First-principles data

* chalcopyrite ZnSiP2, Ge substituting for Si, sublattice concentration 1/8: DFT (LDA) theoretical widest gap near the Fermi level 1.192 eV, theoretical gap between filled and empty levels 1.192 eV [measured: undoped ZnSiP2 (I-42d): band gap = 2.13 eV (77 K, pseudodirect, possibly indirect or defect-related; E perpendicular to c, absorption)]
* niobium selenide (Nb5Se2) (space group I4/mmm), Ta substituting for Nb (8-fold site), sublattice concentration 1/25: r²SCAN+D3(BJ)-ATM density of states within about 0.4 eV of the Fermi level 0.684 states/eV per atom
* CaCu2In intermetallic (space group Pmma), (001) surface plane, slab thickness = 14.3 Å: DFT (r2SCAN) mean distance to the nearest neighbour 2.649 Å, distance between the film's outermost nuclei 11.99 Å, shortest distance between two atoms 2.500 Å
* NiCu2Al2 intermetallic (space group Cm), (010) surface plane, slab thickness = 7.1 Å: r²SCAN+rVV10 surface energy 2.13 J/m²
* Ta3Ni4 intermetallic (space group I4/mmm): MACE-MPA-0 (machine-learned potential) shear modulus (Hill average) 72.61 GPa, Young's modulus (Hill average) 190.8 GPa, elastic constant C11 215.2 GPa, elastic constant C12 148.5 GPa, elastic constant C13 128.7 GPa, elastic constant C33 304.5 GPa
* Zr4CoPt intermetallic (space group P4/mcc), (101) surface plane, slab thickness = 8.3 Å: hybrid DFT (HSE06) density of states within about 0.2 eV of the Fermi level 0.737 states/eV per atom
* RhTeBr (space group P21/m), sheet, 2 layers: r²SCAN+rVV10 theoretical smallest direct gap 0.928 eV
* zinc-blende BeSe (space group F-43m): DFT (PBEsol) mean electron mass 0.34 electron masses
* Cu3AuLi16 intermetallic (space group I4/m): DFT (r2SCAN) density of states within about 0.4 eV of the Fermi level 0.353 states/eV per atom, energy of mixing from AuLi4 and CuLi4 in the I4/m structure 0.452 meV/atom
* platinum palladium silver boride (PtPdAgB) (space group R3m), neutral vacant Pt site, supercell of 28 atoms: r²SCAN+D3(BJ) density of states within about 0.4 eV of the Fermi level 0.224 states/eV per atom
* oP10-CrB4(001) surface, slab thickness = 5.7 Å: DFT (LDA) density of states within about 0.2 eV of the Fermi level 0.499 states/eV per atom
* hafnium gallium nitride (Hf6Ga2N) (space group Fm-3m): DFT (r2SCAN) density 12.43 g/cm³, mean distance to the nearest neighbour 2.406 Å, lattice constant a 8.683 Å, mean distance from Ga to its 12 nearest neighbours 3.070 Å
* In4AlP2Sb3 (space group P1), neutral vacant Sb site (site 3 of 3), 30-atom host supercell, chemical potentials taken from the elemental phases: MACE-MPA-0 (machine-learned potential) defect formation energy 1.83 eV
* calcium iridium gallium oxide (Ca2IrGaO6) (space group C2/m), Al substituting for Ga, sublattice concentration 1/4: DFT (PBEsol) substitution energy -3.08 eV
* L12 FePd3, Rh substituting for Fe, sublattice concentration 1/8: DFT (PBEsol) density of states within about 0.4 eV of the Fermi level 1.055 states/eV per atom, spin polarisation near the Fermi level -43.83 %, largest spin moment on one atom 3.345 μB
* CuP4 (space group P21/c), (010) surface, 4.8 Å film: DFT (PBEsol) work function 4.95 eV
* CaCo2Sn2 (space group I4/mmm), (101) surface, 11.7 Å film: DFT (r2SCAN) surface energy 1.27 J/m²
* indium aluminum phosphide (In3Al2P5) (space group C2/m): DFT (r2SCAN) lowest optical phonon at the zone centre (negative if imaginary) 67.54 cm⁻¹
* Sc5Co4Pd intermetallic (space group P4/mmm), (110) surface plane, slab thickness = 4.3 Å: vdW-DF2 density of states within about 0.2 eV of the Fermi level 0.980 states/eV per atom
* zirconium titanium chromium nitride (Zr2Ti2CrN5) (space group I4mm): AM05 (remark: not the ground state; doubtful: it includes the strain energy of another functional's geometry) energy of formation -1.70 eV per atom
* HfIr8 intermetallic (space group I4/mmm), (110) surface plane, slab thickness = 11.6 Å: DFT (LDA) density of states within about 0.2 eV of the Fermi level 1.306 states/eV per atom
* hexagonal MgB2, Cu substituting for Mg, 12.5% Cu doping: hybrid DFT (HSE06) density of states within about 0.4 eV of the Fermi level 0.173 states/eV per atom
* lithium uranium bromide (Li2UBr6) (space group P-31c): rVV10 (remark: not the ground state; doubtful) hole mass (harmonic mean over directions) 8.248 m_e
* NaRuPb2O6 (space group P21/c): DFT (PBEsol) (remark: doubtful) volume 13.0 Å³ per atom